[r2SCAN+rVV10//rev-vdW-DF2] NH2 adlayer on the Si-terminated RhSi(011) surface (MnP-type structure, axes b < a < c), cell cross-section 1.58 nm^2 (remark: not checked against measurements; the surface itself rearranges): mean formation energy per adsorbate (7.6 per nm², against NH3(g) and H2(g)) = -0.63 eV, mean formation energy per adsorbate (10.1 per nm², against NH3(g) and H2(g)) = -0.43 eV, mean formation energy per adsorbate (12.6 per nm², against NH3(g) and H2(g)) = -0.27 eV, mean formation energy per adsorbate (13.3 per nm², against NH3(g) and H2(g)) = -0.23 eV
[RPBE//rev-vdW-DF2] elementary step SiClF* → SiCl* + F* at the Si/Ti-terminated (0001) surface of Ti5Si3 (remark: not checked against measurements; the program warned about an electronic state; its magnetic state may differ from rev-vdW-DF2's): reaction energy (each species adsorbed separately) = -0.47 eV
[PBE0-D3(BJ)] the gas-phase reaction Si(CH3)3(OC(CH3)(CHC(CH3)(O))) → Si(CH3)3(OH) + CH3C(O)CHCCH2: magnitude of the transition state's imaginary frequency = 1388 cm-1, C-H distance in the transition state (breaking bond) = 1.627 Å, C-O distance in the transition state (breaking bond) = 1.488 Å, O-H distance in the transition state (forming bond) = 1.12 Å
[binary-encounter-Bethe (BEB) theory on Hartree-Fock orbitals with an ωB97M-V threshold] gaseous MgMeCl, name: chloro(methyl)magnesium (remark: not checked against measurements): peak total electron-impact ionization cross section = 9.15 Å², electron energy at the peak of the ionization cross section = 64 eV
[rev-vdW-DF2 on r2SCAN+rVV10 geometries] individual Re atom on a free-standing 1H-MoS2 membrane with a hole of one Mo atom and the six S atoms bonded to it (remark: the same calculation in r2SCAN+rVV10 missed its lab check; includes a lasting relaxation of the sheet; the empty opening is metastable; a second code binds it more weakly; a lower state that displaces an atom of the sheet isn't counted): binding energy (at its deepest site, against the free atom, positive if bound) = 8.22 eV
[r2SCAN+rVV10] bare (111) face of copper, reaction RuCp2 → Ru(C5H5)* + C5H5* (RuCp2 = bis(cyclopentadienyl)ruthenium), simulation cell cross-section 0.88 nm² (remark: the saddle may be that of another motion): Ru-C distance at the transition state (a bond that the reaction breaks, shortest of 5) = 2.18 Å, Ru-C distance at the transition state (a bond that the reaction breaks, longest of 5) = 3.94 Å, lower bound on the transition state's imaginary frequency = 70 cm-1
[r2SCAN+rVV10] P21/c monoclinic phase of Hf0.5Zr0.5O2 with La dopants at 6.25% of cation sites and charge-neutralizing O vacancies at 1.56% of sites, coherent with the (111) plane of the polar phase at -3% biaxial strain, in its own most stable orientation, one SQS supercell (Hf15Zr15La2O63) (remark: not checked against measurements): shortest edge of the pseudocubic cell = 5.119 Å, middle edge of the pseudocubic cell = 5.146 Å, longest edge of the pseudocubic cell = 5.236 Å
[harmonic transition-state theory on r2SCAN+rVV10//rev-vdW-DF2] scission of a ring bond in cyclo[CH(O)CHCHCHCH]*, yielding CHCHCHCHCHO*, on Mo(110) (remark: the same calculation in rev-vdW-DF2 missed its lab check on barriers): log10 of the forward rate constant in s⁻¹ (200 °C) = 7.4, log10 of the forward rate constant in s⁻¹ (300 °C) = 8.4, log10 of the forward rate constant in s⁻¹ (400 °C) = 9.1, log10 of the backward rate constant in s⁻¹ (300 °C) = 3.1
[r2SCAN+rVV10//rev-vdW-DF2] CO2/Mo3Si(110) (Si-terminated) (remark: the same calculation in rev-vdW-DF2 missed its lab check): adsorption energy (negative if bound) = -0.48 eV, formation energy (against H2O(g), CH4(g) and H2(g)) = 1.85 eV
[r2SCAN+rVV10] amorphous Al2O3 with 7.2×10¹⁴ OH/cm², reaction O-H* + MoCp2H2 → O-MoH2(C5H5)* + CpH (MoCp2H2 = bis(cyclopentadienyl)dihydridomolybdenum) at a full inhibitor layer of acetic acid (bound by AcOH + OH* → C2H3O2* + H2O; 5.4 per nm²), less one molecule per cell,, simulation cell cross-section 1.11 nm² (remark: an unconfirmed saddle; one patch of a glass that a learned potential made; the reference layer relaxed to a lower form; the slab has a lower form): Bader charge of the reacting O atom at the transition state = -1.37 e, Bader charge of the reacting H atom at the transition state = 0.44 e, Bader charge of the reacting Mo atom at the transition state = 1.56 e, Bader charge of the reacting C atom at the transition state = -0.20 e
[RPBE//rev-vdW-DF2] C4* (star) → CCC* + C* on Ru(0001), star-C4: three bare carbon atoms around a fourth (remark: not checked against measurements): reaction energy (each species adsorbed separately) = -0.62 eV
[PBE0-D3(BJ)//ωB97X-D3(BJ)] electron-impact dissociative attachment of SFCl gas forming SCl and F⁻ (remark: not checked against measurements): thermochemical threshold energy at 0 K = 0.21 eV
[transition-state theory on rev-vdW-DF2//r2SCAN+rVV10] bare W(110), reaction ethanedithiol → C2H5S2* + H* (by S-H scission; ethanedithiol = 1,2-ethanedithiol), 1.13 nm² cell, gas at 10 Pa (remark: this method missed its lab check on sticking probabilities; with estimated vibrations): log10 of the rate constant of the reaction from the adsorbed state in s⁻¹ (250 °C) = 11.0
[r2SCAN ΔSCF on r2SCAN+rVV10 geometries] InGaZnO4 (amorphous, bare surface), surface Zn atom (bonded to 5 O; 3.0 Å below the adsorbate-free surface's top heavy atom) beside reacted AlEt3 (split into C4H10Al (on O) and C2H5 (on Ga)), adsorbed at an areal density of 0.86/nm² (remark: its lab check passed, but had no case like this; one small patch, and a learned potential made the glass; its calibration, in a metal, may not carry over; other products may be lower): core-level Zn 2p3/2 binding energy (from the vacuum level of the adsorbate-free surface, calibrated to one measured line) = 1027.33 eV
[HSE06 hybrid DFT] Re on Mo's site in free-standing monolayer MoSi2N4 (remark: depends on the cell's size; a hybrid suits the metal reservoir poorly; not checked against measurements): formation energy when neutral (from hcp Re and bcc Mo) = 2.16 eV
[DD-PBE0 on HSE06 geometries] monoclinic HfO2 (P21/c), vacancy of Hf, charge -1, spin 1/2, about C1 symmetry (remark: the state is in doubt): net spin on all the Hf atoms = 0.00 electrons, net spin on all the O atoms = 1.00 electrons
[r2SCAN with HSE06 band edges] 3C-carborundum, Fe on the Si site (remark: a further charge may be stable; this method missed its lab check): highest stable charge = 2 e, lowest stable charge = -1 e
[r2SCAN meta-GGA] amorphous 10:1:1 indium-gallium-zinc oxide, Zn atom (bonded to 4 O; 3.53 Å from the defect) at interstitial H (charge -1; as H on metal; nearest metals In at 1.9 Å, In at 1.9 Å, In at 2.4 Å, Zn at 2.7 Å and In at 3.0 Å) (remark: such values missed their lab check; a learned potential made the glass; usually not the lowest form at this charge; the sign means little, as η is near 1): quadrupole coupling C_Q of ⁶⁷Zn = 22.0 MHz, field-gradient asymmetry η = 0.93
[r2SCAN meta-GGA] C interstitial at the coincidence interface between tetragonal MoSi2(110) and Ta-terminated TaN(0001) (WC structure), solute coverage 1 atom per 0.71 nm², 4:9 coincidence cell, 0.1° rotation, TaN strained 2.8% and 2.5% (remark: not checked against measurements; an idealized interface, with no sites tried inside the TaN; a lower, rearranged form isn't counted; the host has moments that may be an artifact; the conductor would break within itself first): free-surface segregation energy from an interstitial site in bulk MoSi2 (negative if bound) (solute on the MoSi2 fracture surface) = -4.33 eV
[HSE06 on r2SCAN geometries] Ru interstitial in a-HfO2, +2 charge state, average over supercells (remark: not checked against measurements; a learned potential made the glass; a lower path may be missing; a saddle is unconfirmed; an electronic state is unsure): barrier to migrate 10 Å from its lowest site = 3.54 eV
[ωB97M-V//ωB97X-D3(BJ)] O-transfer channel of the gas-phase VOCl3 + CO reaction leading to VCl3 + CO2 (remark: spin-contaminated): Eckart tunneling factor at the highest transition state (100 °C, singlet path) = 1.7, Eckart tunneling factor at the highest transition state (200 °C, singlet path) = 1.4, Eckart tunneling factor at the highest transition state (300 °C, singlet path) = 1.2, Eckart tunneling factor at the highest transition state (400 °C, singlet path) = 1.2
[LAK on r2SCAN geometries] amorphous Ga2O3, Ga atom (bonded to 4 O; 3.64 Å from the defect) at an O vacancy holding one H (charge +1; as H on metal; the missing O was bonded to 4 Ga; nearest metals Ga at 1.8 Å, Ga at 2.1 Å, Ga at 2.2 Å, Ga at 2.3 Å and Ga at 3.4 Å) (remark: such values missed their lab check; a learned potential made the glass): quadrupole coupling C_Q of ⁷¹Ga = -17.4 MHz
[rev-vdW-DF2//r2SCAN+rVV10] hydroxylated wurtzite ZnO(10-10), with 3.0 terminal OH, 3.0 bridging OH and 3.0 H2O per nm², reaction O-H* + ZrCl4 → O-ZrCl3* + HCl (first ligand exchange), periodic surface cell, 1.34 nm² (remark: not checked against measurements; other bonds change too): adsorption energy before reaction (negative if bound) = -1.80 eV, reaction energy (from the separated reactants to the separated products) = -0.72 eV, reaction energy (from the separated reactants to the adsorbed products, before desorption) = -0.73 eV, desorption energy of the gaseous product = 0.01 eV
[r2SCAN meta-GGA] amorphous 2:1:1 indium-gallium-zinc oxide, Ga atom (bonded to 4 O and 1 H; to 4 O without the defect; 1.78 Å from the defect) at an O vacancy holding two H (charge +2; as one H on metal and a hydroxyl; the missing O was bonded to 2 Ga and 1 Zn; nearest metals Ga at 1.8 Å, Ga at 1.9 Å, Zn at 2.1 Å, Ga at 2.5 Å and Ga at 3.7 Å) (remark: such values missed their lab check; a learned potential made the glass): quadrupole coupling C_Q of ⁷¹Ga = 17.8 MHz, field-gradient asymmetry η = 0.20
[ωB97M-V//r2SCAN+rVV10] W native oxide, modeled as a-WO3 with 4.1 OH/nm², reaction O-H* + MoF6 → O-MoF5* + HF, simulation cell cross-section 1.46 nm² (remark: not checked against measurements; one patch of a glass that a learned potential made): reaction energy (from the separated reactants to the separated products) = -0.34 eV
[r2SCAN meta-GGA] cation-codoped polar orthorhombic HfO2 containing In (3.12% of cation sites) and Nb (3.12% of cation sites), stress-free, one Hf30InNbO64 SQS, monodomain, 1 = long axis, 3 = polarization direction with fluorite as the nonpolar reference (remark: not checked against measurements): piezoelectric constant e33 = -1.30 C/m², piezoelectric constant e31 = -2.05 C/m², piezoelectric constant e32 = -1.51 C/m², piezoelectric constant e15 = -0.32 C/m², piezoelectric constant e24 = 0.64 C/m²
[DD-RSH-CAM] tetragonal lead titanium oxide, Mg on the Ti site (remark: may be too deep): transition level above valence band (0/-1) = 0.38 eV, transition level below conduction band (0/-1) = 3.50 eV, transition level above valence band (-1/-2) = 0.64 eV, transition level below conduction band (-1/-2) = 3.24 eV
[RPBE//rev-vdW-DF2] the reaction Al(C2H5)2I* → Al(C2H5)I* + C2H5* on Al-terminated θ-CuAl2(001) (remark: this method puts whole depositions too far uphill): reaction energy (each species adsorbed separately) = -0.28 eV
[r2SCAN+rVV10] lone rhodium adatom on otherwise adsorbate-free β-Si3N4(0001) (remark: this method missed its lab check on metal adatoms; the surface is metastable, as it has a lower form): adsorption energy from the free atom (negative if bound) = -5.043 eV
[ωB97M-V//ωB97X-D3(BJ)] gaseous HfF2(NMe2)2, name: bis(dimethylamido)difluorohafnium (remark: not checked against measurements): vertical ionization energy = 8.40 eV, adiabatic ionization energy = 7.76 eV
[ωB97M(2)//PBE0-D3(BJ)] gas-phase reaction HfCp2Cl2 + H2O → HfCpCl2(OH) + CpH (remark: not checked against measurements; the barrier from the reactants' complex may be much higher): activation enthalpy at 298 K (one step, from separated reactants) = 93.7 kJ/mol
[ωB97X-D3(BJ)] gaseous Rh(CO)(N2)⁺, triplet, cation of: carbonyl(dinitrogen)rhodium: Rh-C distance = 1.993 Å, Rh-N distance (center to ligand) = 2.135 Å, C-Rh-N angle = 180 degrees